DFT results

H-terminated Si(110) (one H per surface Si atom), etch step Cl2(g) → Cl (on a further Si) + Cl (on the site's own Si and its neighbour H), with the surface's Si-H (the named bond) parted (the first reaction of Cl2 near the Si-H end group's bond of (*Si)(*SiH)2SiH), 1.25 nm² supercell by r2SCAN+rVV10 (remark: not checked against measurements) => E_ads of the reactant (negative if bound) -0.19 eV, reaction energy ΔE_r (product relative to isolated reactants) -0.46 eV